Computed values

At the vdW-DF2 level, the (10-10) surface of SrAu6Si (R-3m) (5.8 Å film) (remark: doubtful) shows a density of states within about 0.2 eV of the Fermi level of 0.366 states/eV per atom. At the N12 level, tetragonal YHf₄Ru₅ (P4/mmm) shows a density of states within about 0.2 eV of the Fermi level of 0.236 states/eV per atom. At the HSE06 level, the hexagonal La₃Pd₂CuAl₃(101̄0) surface (P6̄2m) (12.5-Å-thick slab) shows a density of states within about 0.2 eV of the Fermi level of 0.545 states/eV per atom. At the LDA level, Y3PdIn2Al3 (P-62m) shows a density of states within about 0.2 eV of the Fermi level of 0.323 states/eV per atom. At the HSEsol level, the rhombohedral LaAu₄AgGa₂(112̄0) surface (R3̄m) (8.9-Å-thick slab) (remark: doubtful) shows a density of states within about 0.2 eV of the Fermi level of 0.338 states/eV per atom. According to PBEsol, the tetragonal Sc₅IrZn₄(101) surface (P4/mmm) (12.8-Å-thick slab) has a density of states within about 0.2 eV of the Fermi level of 0.854 states/eV per atom. At the PBEsol+D3(BJ) level, the hexagonal ordered AlP₀.₅As₀.₅(112̄0) surface (P6̄m2) (5.5-Å-thick slab) (remark: doubtful) shows a density of states within about 0.2 eV of the Fermi level of 0.196 states/eV per atom. According to r2SCAN, the (100) surface of CaPtGe (Imm2) (4.3 Å film) has a density of states within about 0.2 eV of the Fermi level of 0.322 states/eV per atom. At the HSE06 level, rhombohedral CrTi₂ZrN₄ (R3m) shows a density of states within about 0.2 eV of the Fermi level of 0.223 states/eV per atom, a spin polarisation near the Fermi level of -19.50 % and a largest spin moment on one atom of 2.411 μB. At the r2SCAN level, a (110) film of Ba2MgAu (about 8 Å thick (on the ordered crystal's own axes)) shows a density of states within about 0.2 eV of the Fermi level of 1.051 states/eV per atom. At the PBEsol level, rhombohedral La₂RuAlO₆ (R3̄) shows a density of states within about 0.2 eV of the Fermi level of 0.451 states/eV per atom, a spin polarisation near the Fermi level of -85.15 %, a shear modulus (Hill average) of 60.98 GPa, a Young's modulus (Hill average) of 166.1 GPa, an elastic constant C11 of 283.9 GPa and an elastic constant C12 of 179.2 GPa. According to HSE06, a (010) film of InSn5 (about 14 Å thick ({110} on the underlying tetragonal axes), with Pb for the outermost Sn) has a density of states within about 0.2 eV of the Fermi level of 0.418 states/eV per atom. At the PBEsol level, the tetragonal MgHf₄In₅(101) surface (P4/mmm) (6.1-Å-thick slab) shows a density of states within about 0.2 eV of the Fermi level of 1.101 states/eV per atom. At the r2SCAN+rVV10 level, the (100) surface of LaRh2B2N (I4/mmm) (5.8 Å film) shows a density of states within about 0.2 eV of the Fermi level of 0.304 states/eV per atom. According to SCAN+rVV10, the monoclinic IrPt₂B₂(001) surface (C2/m) (10.8-Å-thick slab) has a density of states within about 0.2 eV of the Fermi level of 0.347 states/eV per atom. At the WC level, the (101) surface of SrCa2Au3 (P4/mmm) (6.9 Å film) shows a density of states within about 0.2 eV of the Fermi level of 0.482 states/eV per atom. At the PBEsol level, the (100) surface of beta-MoGe2 (I4/mmm) (6.6 Å film) shows a density of states within about 0.2 eV of the Fermi level of 0.771 states/eV per atom. At the PBEsol level, the hexagonal Pt₂Pd₇(101̄0) surface (P6̄2m) (13.1-Å-thick slab) shows a density of states within about 0.2 eV of the Fermi level of 2.061 states/eV per atom. At the LDA level, a slab model of the (0001) surface of La₂Pt₆Zn (approximately 12 Å thick, indexed in the unit cell of the ordered structure) shows a density of states within about 0.2 eV of the Fermi level of 0.263 states/eV per atom. According to HSE06, the hexagonal BaAuSn(112̄0) surface (P6̄m2) (4.9-Å-thick slab) (remark: doubtful) has a density of states within about 0.2 eV of the Fermi level of 0.244 states/eV per atom. At the HSE06 level, the monoclinic Mg₄Pt₂Ga₃(110) surface (C2/m) (8.1-Å-thick slab) shows a density of states within about 0.2 eV of the Fermi level of 0.379 states/eV per atom. At the r2SCAN level, the tetragonal MnPd₄(110) surface (I4/m) (8.6-Å-thick slab) (remark: not the ground state) shows a density of states within about 0.2 eV of the Fermi level of 0.869 states/eV per atom, a spin polarisation near the Fermi level of -32.21 % and a largest spin moment on one atom of 4.323 μB. At the r2SCAN level, the (100) surface of Nb6MoCr (I4/mmm) (11.3 Å film) (remark: doubtful: the cells may be in different spin or electronic states, so their differences needn't come from the stated change) shows a density of states within about 0.2 eV of the Fermi level of 1.078 states/eV per atom. At the rev-vdW-DF2 level, the tetragonal CaNbRh₂(110) surface (P4/mmm) (4.4-Å-thick slab) shows a density of states within about 0.2 eV of the Fermi level of 0.861 states/eV per atom. According to TASK, the cubic BaPdGe(110) surface (P2₁3) (14.3-Å-thick slab) has a density of states within about 0.2 eV of the Fermi level of 0.282 states/eV per atom. According to r2SCAN, the tetragonal Hf₄CuZn(110) surface (P4/mmm) (6.7-Å-thick slab) has a density of states within about 0.2 eV of the Fermi level of 1.192 states/eV per atom. According to r2SCAN, the trigonal Ga₅AlN₃As₃(101̄0) surface (P31m) (16.0-Å-thick slab) has a density of states within about 0.2 eV of the Fermi level of 0.033 states/eV per atom. According to r2SCAN+SOC, the cubic MgScPtAu(110) surface (F4̄3m) (9.2-Å-thick slab) has a density of states within about 0.2 eV of the Fermi level of 0.494 states/eV per atom. At the PBEsol level, the (11-20) surface of ZrMo2SiC4 (P3m1) (5.1 Å film) shows a density of states within about 0.2 eV of the Fermi level of 0.314 states/eV per atom. According to r2SCAN+SOC, the tetragonal MoPt₂Cu(110) surface (P4/mmm) (7.8-Å-thick slab) has a density of states within about 0.2 eV of the Fermi level of 0.761 states/eV per atom. At the LDA level, the monoclinic Rb₂IrO₂F₄(110) surface (C2/m) (10.3-Å-thick slab) shows a density of states within about 0.2 eV of the Fermi level of 0.574 states/eV per atom, a spin polarisation near the Fermi level of 97.19 % and a largest spin moment on one atom of 0.395 μB. According to PBEsol, orthorhombic SrLaAu₃ (Cmcm) has a density of states within about 0.2 eV of the Fermi level of 0.524 states/eV per atom.